Computed values

Formula  Case  Functional  Remark  Result
the reaction NH3* + F* → NH2* + HF* on Rh(211)  -  r²SCAN+rVV10//rev-vdW-DF2  the same calculation in rev-vdW-DF2 missed its lab check; a lower minimum lies just before the saddle; the slab's lower magnetic state isn't used  barrier height from the separately adsorbed reactants 0.78 eV
O-site vacancy in 1:5 Ga:Zn amorphous oxide (cation atomic ratio)  150-atom sample no. 5  DD-PBE0  a learned potential made the glass; not checked against measurements  +2/0 transition level depth below the conduction band edge, from the global-minimum site of each charge state 0.57 eV
conversion of [Si(OH)₄] to [Si(C₆H₄NO₂)(OH)₃] in water with uptake of C₆H₅NO₂ and release of H₂O  ligand, in any protonation state: picolinate  PBE0-D3(BJ)/SMD//B3LYP-D4 with 12 explicit outer waters  not checked against measurements, and ωB97M-V/SMD's mean absolute error on binding constants is 1.8 log units  log Keq at 25 °C -6.6
gas-phase dissociative electron attachment e⁻ + Ta(NtBu)F2 → Ta(NtBu)F + F⁻  -  B2GP-PLYP-D3(BJ)//ωB97X-D3(BJ)  not checked against measurements  0 K thermochemical threshold energy 3.27 eV
S_Mo substitutional defect at the (103) symmetric [010]-tilt grain boundary in C11b MoSi₂  most stable site, one solute atom per 0.99 nm²  r²SCAN  -  distance from the S solute to the nearest Si atom 2.20 Å; distance from the S solute to the nearest Mo atom 2.54 Å; net atomic charge of the S solute (Bader) -1.53 e; Voronoi volume of the S solute 14.1 Å³
gaseous CrOBr2  name: dibromooxochromium  r²SCAN-D4//ωB97X-D3(BJ)  not checked against measurements  IP_vert 9.69 eV; adiabatic ionization energy (AIE) 9.63 eV; electron affinity (vertical) 2.26 eV; adiabatic electron affinity (EA_a) 2.69 eV; vertical detachment energy (VDE) of the anion 2.97 eV
SiN(CH₃)₂ on δ-Ni₂Si(100), Ni-terminated, in the b < a < c axis setting  -  rev-vdW-DF2  this method missed its lab check  ΔEf [CH₄(g)/NH₃(g)/SiH₄(g)/H₂(g) reference] 0.20 eV
non-crystalline Al₂O₃ with 7.2 surface OH groups per square nanometer  reaction O-H* + AlMe2(OiPr) → O-AlMe(OiPr)* + CH4 (AlMe2(OiPr) = isopropoxodimethylaluminium), 1.11 nm² cell  optB88-vdW//r²SCAN+rVV10  r2SCAN+rVV10 missed its lab check on barriers; one patch of a glass that a learned potential made; the slab has a lower form  transition-state energy referenced to the reactants at infinite separation -1.82 eV
amorphous indium zinc oxide (In:Zn = 1:2 in atomic ratio) with interstitial oxygen  at a site where it rests at charge 0 as a peroxide ion, with O bonded to Zn at 1.99 Å, In at 2.13 Å, Zn at 2.45 Å, and O bonded to Zn at 2.08 Å, In at 2.30 Å, In at 2.31 Å  r²SCAN  a learned potential made the glass; not checked against measurements, and a related check on crystals missed; one site in one model; includes a lasting rearrangement of the glass  transition level ε(2-/0) measured from the VBM 0.32 eV
one C atom filling a single Ti vacancy 1.8 Å beneath the Si-terminated (111) facet of TiSi₂ (C54)  axes a < b < c, C relaxes off the site  BEEF-vdW on rescaled rev-vdW-DF2 geometries  the same calculation in rev-vdW-DF2 missed its lab check on pure metals; the clean surface is partly reconstructed  substitutional incorporation energy (C supplied by gaseous CH₄ minus 2 H₂, displaced Ti going to crystalline Ti) 5.19 eV
non-crystalline In–Ga–Zn oxide with [In]:[Ga]:[Zn] = 10:1:1  O atom (neighbours Ga at 1.89 Å (which has 4 O), In at 2.14 Å (5 O), In at 2.26 Å (5 O), Zn at 2.28 Å (4 O); 2.5 Å from the defect) at an O vacancy holding one H (charge +1; as H on metal; the missing O was bonded to 2 In, 1 Ga and 1 Zn; nearest metals In at 2.1 Å, Zn at 2.2 Å, In at 2.2 Å, Ga at 2.4 Å and In at 3.6 Å)  r²SCAN  such values missed their lab check; a learned potential made the glass  ¹⁷O quadrupolar coupling constant C_Q -3.11 MHz; EFG asymmetry parameter η 0.53
gaseous YH3  name: yttrium trihydride  ωB97M-V//ωB97X-D3(BJ)  -  weight of H-centered 1s orbitals in the vertical-ionization hole orbital 77 %; weight of Y-centered 4d orbitals in the vertical-ionization hole orbital 16 %; proportion of the orbital losing an electron on vertical ionization that is not described by the free atoms' occupied shells 6 %; rms radius of the orbital vacated by ionization without geometry relaxation 1.9 Å